DFT (r2SCAN) gives AlGa3IrSr in Pmma a mean imaginary dielectric constant ε₂ due to interband transitions at wavelengths of 800 to 2500 nm of 16.
r²SCAN+rVV10 predicts that HfY3Sb5 in P63/mcm has a mean imaginary dielectric constant ε₂ due to interband transitions at wavelengths of 800 to 2500 nm of 20.
DFT (r2SCAN) predicts that RhLaAsO in P4/nmm has a mean imaginary dielectric constant ε₂ due to interband transitions at wavelengths of 800 to 2500 nm of 5.9.
DFT (r2SCAN) gives NdPdTl in P-62m a mean imaginary dielectric constant ε₂ due to interband transitions at wavelengths of 800 to 2500 nm of 30.
DFT (r2SCAN) gives Ag2BaP2 in I4/mmm a mean imaginary dielectric constant ε₂ due to interband transitions at wavelengths of 800 to 2500 nm of 9.8.
DFT (r2SCAN) predicts that Pd3Sr2As3 in Immm has a mean imaginary dielectric constant ε₂ due to interband transitions at wavelengths of 800 to 2500 nm of 21.
DFT (r2SCAN) predicts that AlGaCoFe in I-4m2 has a mean imaginary dielectric constant ε₂ due to interband transitions at wavelengths of 800 to 2500 nm of 26.
DFT (r2SCAN) gives Sn6Co6Y in P6/mmm a mean imaginary dielectric constant ε₂ due to interband transitions at wavelengths of 800 to 2500 nm of 29.